First-principles data

gas-phase reaction AsH2(nPr) → AsH3 + propene / ωB97M(2)//PBE0-D3(BJ) (remark: not checked against measurements) / enthalpy of activation at 298 K (one step): 273.6 kJ/mol
gas-phase proton-transfer reaction WCl6 + CH3OH → W(CH3O)Cl5 + HCl / r²SCAN-D4//ωB97X-D3(BJ) (ωB97X-V for some structures) (remark: the same calculation in ωB97M-V missed its lab check on activation energies; part of the path wasn't followed, so the barrier may be higher) / enthalpic barrier at 298 K from infinitely separated reactants along the singlet reaction path: 57.4 kJ/mol
the gas-phase protolysis TiI4 + (CH3)3CNH2 → Ti((CH3)3CNH)I3 + HI / r²SCAN-D4//ωB97X-D3(BJ) (remark: the same calculation in ωB97M-V missed its lab check on activation energies) / enthalpic barrier at 298 K from infinitely separated reactants along the singlet reaction path: 35.2 kJ/mol
gas-phase reaction SiHMe(OEt)2 + H2O → SiH(OH)(OEt)2 + CH4 / r²SCAN-D4//PBE0-D3(BJ) (remark: not checked against measurements; the barrier from the reactants' complex may be much higher) / H_TS − ΣH(separated reactants) at 298 K, one step: 144.9 kJ/mol
the gas-phase reaction BCl2(StBu) → BCl2(SH) + Me2C=CH2 / ωB97M-V//PBE0-D3(BJ) (remark: not checked against measurements) / enthalpy of activation at 298 K (one step): 213.6 kJ/mol / Gibbs free energy of activation at 298 K and 1 bar (one step): 206 kJ/mol / Gibbs free energy of activation at 500 K and 1 bar (one step): 202 kJ/mol / Gibbs free energy of activation at 700 K and 1 bar (one step): 199 kJ/mol
gas-phase reaction SiH3(NSi2H6) + HF → SiH2F(NSi2H6) + H2, NSi2H6: disilylamido / PBE0-D3(BJ) (remark: not checked against measurements; the barrier from the reactants' complex may be much higher) / H_TS − ΣH(separated reactants) at 298 K, one step: 99.6 kJ/mol / entropy of activation at 298 K and 1 bar (elementary step, from separated reactants): -141 J/(mol K)
gas-phase reaction CH3CH(CH3)NH2 → CH3CHCH2 + NH3 / PBE0-D3(BJ) (remark: the same calculation in ωB97M-V missed its lab check on main-group barriers) / activation enthalpy at 298 K (one step): 278.2 kJ/mol / activation entropy at 298 K and 1 bar (one step): 7 J/(mol K)
gas-phase reaction BCl2(NEtMe) → BHCl2 + MeN=CHMe / PBE0-D3(BJ) (remark: not checked against measurements) / enthalpy of activation at 298 K (one step): 235.9 kJ/mol / entropy of activation at 298 K and 1 bar (one step): -6 J/(mol K)
gas-phase reaction AsH3 + HF → AsH2F + H2 / r²SCAN-D4//PBE0-D3(BJ) (remark: not checked against measurements; the barrier from the reactants' complex may be much higher) / H_TS − ΣH(separated reactants) at 298 K, one step: 205.5 kJ/mol
homogeneous gas reaction MoOCl4 + N2H4 → Mo(NH2NH)(OH)Cl4 (addition route) / ωB97M-V//ωB97X-D3(BJ) (remark: not checked against measurements) / enthalpic barrier at 298 K from infinitely separated reactants along the singlet reaction path: 41.2 kJ/mol
gas-phase reaction AlH2(EtCp) → AlH + EtCpH, EtCpH: 1-ethylcyclopentadiene / r²SCAN-D4//PBE0-D3(BJ) (remark: the same calculation in ωB97M-V missed its lab check on main-group barriers; the saddle lies below the separated products; a bond opens before this saddle, over an unknown barrier) / activation enthalpy at 298 K (one step): 194.3 kJ/mol
gas-phase protolysis Rh(MeCp)(chd) + HCl → Rh(chd)Cl + MeCpH, MeCpH: 1-methylcyclopentadiene, chd: 1,3-cyclohexadiene / r²SCAN-D4//ωB97X-D3(BJ) (remark: the same calculation in ωB97M-V missed its lab check on activation energies; the saddle lies below the separated products) / enthalpic barrier at 298 K from infinitely separated reactants along the singlet reaction path: 66.8 kJ/mol
gas-phase reaction Ru(acac)3 + H2 → RuH(acac)2 + Hacac, acac: acetylacetonato / PBE0-D3(BJ) (remark: not checked against measurements; oxidative addition wasn't searched) / H_TS − ΣH(separated reactants) at 298 K, one step: 93.9 kJ/mol / entropy of activation at 298 K and 1 bar (elementary step, from separated reactants): -106 J/(mol K)
gas-phase reaction ZnHCl → Zn + HCl / ωB97M(2)//PBE0-D3(BJ) (remark: not checked against measurements; the program warned about an electronic state) / enthalpy of activation at 298 K (one step): 298.0 kJ/mol
gas-phase reaction BHCl2 → BCl + HCl / rev-vdW-DF2//PBE0-D3(BJ) (remark: the same calculation in ωB97M-V missed its lab check on main-group barriers; the saddle lies below the separated products) / activation enthalpy at 298 K (one step): 322.8 kJ/mol
gas-phase reaction MoMe6 + NH3 → MoMe5(NH2) + CH4 / PBE0-D3(BJ) (remark: not checked against measurements; the barrier from the reactants' complex may be much higher) / H_TS − ΣH(separated reactants) at 298 K, one step: 75.2 kJ/mol / entropy of activation at 298 K and 1 bar (elementary step, from separated reactants): -166 J/(mol K)
gas-phase reaction SbH2(OiPr) → SbH2(OH) + propene / PBE0-D3(BJ) (remark: not checked against measurements) / enthalpy of activation at 298 K (one step): 239.3 kJ/mol / entropy of activation at 298 K and 1 bar (one step): 9 J/(mol K)
gas-phase reaction Si3H8 → SiH3SiSiH3 + H2 / ωB97M-V//PBE0-D3(BJ) (remark: this method missed its lab check on main-group barriers; the saddle lies below the separated products) / activation enthalpy at 298 K (one step): 195.1 kJ/mol
the gas-phase reaction TeH(NCO) → Te + HNCO / PBE0-D3(BJ) (remark: not checked against measurements; the products need a change of spin) / enthalpy of activation at 298 K (one step): 161.2 kJ/mol / entropy of activation at 298 K and 1 bar (one step): -2 J/(mol K)
gas-phase proton-transfer reaction NbCl5 + HI → NbCl4I + HCl / ωB97M-V//ωB97X-D3(BJ) (remark: this method missed its lab check on activation energies) / enthalpic barrier at 298 K from infinitely separated reactants along the singlet reaction path: 31.5 kJ/mol
gas-phase reaction CoCp2 + Si(OH)(NH2)3 → Co(OSi(NH2)3)Cp + CpH, second reactant: a molecular model of a silanol on nitride; surface modeled: silicon nitride / PW6B95-D3(BJ)//ωB97X-D3(BJ) (remark: not checked against measurements; the saddle lies below the separated products; another of the model's groups binds in the highest saddle, which may lie too low) / 298 K activation enthalpy along the spin-quartet route from the free reactants: 52.7 kJ/mol
gas-phase reaction Al(tBu)3 + HF → Al(tBu)2F + isobutane / CCSD(T)//PBE0-D3(BJ) (remark: not checked against measurements; the reactants first form a complex; the barrier from the reactants' complex may be much higher) / H_TS − ΣH(separated reactants) at 298 K, one step: -23.3 kJ/mol
gas-phase reaction Mo(OiPr)6 → Mo(OH)(OiPr)5 + propene / r²SCAN-D4//PBE0-D3(BJ) (remark: not checked against measurements) / enthalpy of activation at 298 K (one step): 215.3 kJ/mol
gas-phase reaction ZrCl4 + HF → ZrFCl3 + HCl / CCSD(T)//PBE0-D3(BJ) (remark: not checked against measurements; the reactants first form a complex; the barrier from the reactants' complex may be much higher) / H_TS − ΣH(separated reactants) at 298 K, one step: 5.5 kJ/mol